Computed values

According to HSE06 on r²SCAN+rVV10 geometries, a free-standing HfO₂ slab (parent phase: polar orthorhombic Pca21, orientation: (101), cation layers: 8) (polar direction c, 36 Å² surface cell with 2 H⁺ attached to the negative face and 2 OH⁻ to the positive face) (remark: not checked against measurements; the bare film is only metastable; sensitive to the arrangement of H) has an ionization energy shift with respect to the bare film (referenced to the bulk band edge, average of both faces) of -1.50 eV.

At the r²SCAN molecular dynamics level, one impact of a neutral 75 eV Ar atom on initially bare Si(100), with buckled dimers (p(2×2)), after adding 13.5 F per nm² (incident along the normal, aimed at a point 0.1 Å from the middle of the widest gap between the top atoms, on a line that passes 1.44 Å from F 0.5 Å below the top and 0.89 Å from Si 3.5 Å below the top, slab at 0 K, at the moment of the greatest force on the projectile) (remark: one trajectory, not a mean) shows an instantaneous force on the projectile of 104.7 eV/Å, a distance r from the incident particle to the nearest Si atom of 1.29 angstrom and a projectile kinetic energy of 19.44 eV.

According to HSE06 at r²SCAN's lattice, Na substituting for Ga in wurtzite GaN (space group P6₃mc) (charge 0, Cs but nearly C3v symmetry, local vibrational mode: the highest of 4, mainly a stretch of N-Na, in a phonon gap) (remark: its lab check passed, but had no case like this) has a harmonic vibrational wavenumber of 511 cm⁻¹.

According to ωB97X-D3(BJ), the reactant complex of the gas-phase ligand exchange Ir(Me-amd)(CO)2 + Zn(C2H5)2 → Ir(C2H5)(CO)2 + Zn(Me-amd)(C2H5) (singlet; Me-amd: N,N'-dimethylacetamidinate) has a Zn–N distance (bond formed in the reaction) of 2.58 angstrom and a Mayer bond index of the Zn-N bond that the reaction creates of 0.08.

According to rev-vdW-DF2, the reaction SiH₃CH₃* → SiH₂CH₃* + H* on Si-terminated CoSi₂(111) precovered with 0.7 iPr-dad per nm² (1.49 nm² cell, iPr-dad: 1,4-diisopropyl-1,4-diazabutadiene) (remark: this method missed its lab check on clean surfaces' barriers; any barrier to entering the layer is left out; DFT didn't follow the whole path; an earlier saddle may be higher) has a TS energy vs. gas-phase reactant of -0.33 eV.

At the PBEsol level, the band of the bend of OH bonded to In and Zr (the 2nd highest in wavenumber of 3 such; one mode per cell) at the reacting site after the step O-ZrCl3* + H2O → O-ZrCl2(OH)* + HCl (earlier: ZrCl4 binds at O-H and loses Cl as HCl) on amorphous InGaZnO4 with 6.9 OH per nm² (1.2 nm² cell) (remark: not checked against measurements; one small patch, and a learned potential made the glass; other bonds also changed, which the equation doesn't show; the product may have lower forms) shows an IR band intensity per simulation cell (electric field along the surface normal) of 45 km/mol.

According to r²SCAN+rVV10 with HSE06 band edges, Ni on Ge's site in Ge4SeS3 (space group P-1) (an ordered alloy, on the 2i site with 3 S neighbours at a mean 2.44 Å) (remark: this method missed its lab check on levels) has a zero-phonon line for electron capture in charge state 0 of 1.05 eV, a Franck–Condon shift for electron capture at charge 0 of 0.27 eV, an average phonon energy for electron capture in charge state 0 of 23 meV, a lower-bound estimate of the Huang–Rhys parameter S for electron trapping in charge state 0 of 12.1, a configuration-coordinate crossing-point barrier for electron capture by the 0 charge state of 0.54 eV and a 300 K emission peak width (FWHM) for capture of a CBM electron by the 0 charge state of 0.29 eV.

According to RPBE on rescaled rev-vdW-DF2 geometries, F/NiSi₂(111) with Si termination, F present as an atomic layer (9.8 fluorine atoms per square nanometer) (remark: the same calculation in rev-vdW-DF2 missed its lab check on pure metals; metastable, as a structure with another adatom moved lies lower) has a mean adsorption energy per F atom, F taken from gaseous HF minus ½ H₂, negative if exothermic of -0.97 eV.

According to G0W0@ωB97X-D3(BJ)//ωB97X-D3(BJ), gaseous Ni(C2H4)(CO) (name: carbonyl(ethylene)nickel) (remark: not checked against measurements) has an EB of occupied level 1 (numbered from the HOMO, degenerate levels grouped) of 7.3 eV, an EB of occupied level 2 (numbered from the HOMO, degenerate levels grouped) of 7.5 eV, an EB of occupied level 3 (numbered from the HOMO, degenerate levels grouped) of 7.9 eV, an EB of occupied level 4 (numbered from the HOMO, degenerate levels grouped) of 7.9 eV, an EB of occupied level 5 (numbered from the HOMO, degenerate levels grouped) of 11.0 eV and an EB of occupied level 6 (numbered from the HOMO, degenerate levels grouped) of 13.1 eV.

According to HSE06-D3(BJ)//r²SCAN+rVV10 with a ωB97M-V cluster correction, the reaction N-GaMe2* + NH3 + NH3 → N-GaMe(NH2)* + CH4 + NH3 (co-reactant's ligand exchange; following N-H* + GaMe3 → N-GaMe2* + CH4; the grafted Ga is bonded to one N and one NH2 of the surface) on β-Si3N4(0001) with 6.0 NH2 and 6.0 NH per nm² (1.50 nm² cell) (remark: r2SCAN+rVV10 missed its lab check on barriers) has a barrier height ΔE‡ referenced to the adsorbed reactant state of 1.94 eV, an energy of the activated complex with the isolated reactants taken as zero of 1.16 eV and a reverse activation barrier Ea,r with respect to the adsorbed products of 1.95 eV.

According to PBEsol on rescaled r²SCAN geometries, one H atom captured by the Hf monovacancy in HfB₂ (space group P6/mmm) (remark: not checked against measurements) has a log10 of the vacancy-to-host-atom ratio at which half of the hydrogen is trapped at 100 °C of -18.7, a log10 of the vacancy-to-host-atom ratio at which half of the hydrogen is trapped at 400 °C of -10.8 and a log10 of the vacancy-to-host-atom ratio at which half of the hydrogen is trapped at 800 °C of -7.2.

According to PBEsol ΔSCF on r²SCAN+rVV10 geometries, a Cl atom (bonded to B, and to Ge of the surface) of intact adsorbed BCl3 on p(2×2) asymmetric-dimer reconstruction of clean Ge(100) (adsorbed at a surface density of 0.78 × 10¹⁴ per cm²) (remark: not checked against measurements; partly dissociated, with a bond stretched by over 18%; at best metastable, as a reacted form is lower) has a ΔBE(Cl 2p3/2) vs. Cl bonded to B in BCl₃(g) of -3.32 eV.

At the r2SCAN level, a Zn atom (bonded to 4 O; 3.24 Å from the defect) at an O vacancy holding one H (charge +1; as H on metal; the missing O was bonded to 4 Zn; nearest metals Zn at 2.0 Å, Zn at 2.0 Å, Zn at 2.9 Å, Zn at 2.9 Å and Zn at 3.3 Å) in amorphous In-Ga-Zn-O (In:Ga:Zn = 1:3:6) (remark: not checked against measurements; a learned potential made the glass; without the cell's charged background, about 0.2 eV higher per unit of positive charge; with the core hole its sign may differ) shows a Zn 1s XPS binding energy shift (initial-state approximation) referenced to the mean of all Zn sites in the defect-free film of 0.45 eV and an initial-state zinc 1s core-electron binding energy minus that of the same atom without the defect of 0.15 eV.

At the LAK level, H on O's site in a stack of monoclinic HfO2(010) between TiN(001) electrodes with 7.5 more O per nm² (10.0 Å from the electrode's outer plane at interface 1, in the monoclinic HfO2, at a site bonded to 3 Hf, 9.4×10¹³ per cm²) (remark: one site in one model) shows a charge state adopted at the electrode's Fermi energy of 1 e, an electron transfer to the electrode from the defect (QTAIM/Bader), number of electrons of 0.36 and a Q_Bader(H) of -0.67 e.

According to r2SCAN, vacancy-mediated Ir diffusion in NbN (space group P6̄m2) (replacing niobium, with a niobium-site vacancy as its partner) (remark: not checked against measurements) has an impurity–vacancy binding energy (positive if attractive) of 1.46 eV.

At the r2SCAN level, a free-standing 0.8 nm thick (100) film of CuAl2 (space group I4/mcm) (8 atomic layers, both faces Al-terminated and cut 1.09 Å above the next Al layer, with 3.5 O atoms/nm² adsorbed in an ordered layer on the top face) (remark: not checked against measurements; partly reconstructed from the ideal cut) shows an oxygen adsorption energy ΔE_ads per adatom (referenced to ½ O₂, negative if favorable, without zero-point correction) of -4.39 eV.